[rev-vdW-DF2 with spin-orbit coupling] 3-layer stack of InSe in AbbA BccB AbbA stacking, planes listed from the bottom, A/B/C for anions, doped via symmetric top and back gates, Fermi-Dirac smearing of 300 K, atomic coordinates frozen (remark: not checked against measurements): fraction of carriers in layer 1 from the bottom at an electron density of 1×10¹³ cm⁻² = 0.32, fraction of carriers in layer 2 from the bottom at an electron density of 1×10¹³ cm⁻² = 0.37, fraction of carriers in layer 3 from the bottom at an electron density of 1×10¹³ cm⁻² = 0.32, fraction of carriers in layer 1 from the bottom at an electron density of 3×10¹³ cm⁻² = 0.32, fraction of carriers in layer 2 from the bottom at an electron density of 3×10¹³ cm⁻² = 0.35, fraction of carriers in layer 3 from the bottom at an electron density of 3×10¹³ cm⁻² = 0.32
[rev-vdW-DF2 with spin-orbit coupling] 3-monolayer-thick WSe2 film stacked as AbA CaC AbA, planes listed from the bottom, A/B/C for anions, doped via symmetric top and back gates, Fermi-Dirac smearing of 300 K, atomic coordinates frozen (remark: not checked against measurements): fraction of carriers in layer 1 from the bottom at an electron density of 1×10¹³ cm⁻² = 0.24, fraction of carriers in layer 2 from the bottom at an electron density of 1×10¹³ cm⁻² = 0.52, fraction of carriers in layer 3 from the bottom at an electron density of 1×10¹³ cm⁻² = 0.24, fraction of carriers in layer 1 from the bottom at an electron density of 3×10¹³ cm⁻² = 0.27, fraction of carriers in layer 2 from the bottom at an electron density of 3×10¹³ cm⁻² = 0.46, fraction of carriers in layer 3 from the bottom at an electron density of 3×10¹³ cm⁻² = 0.27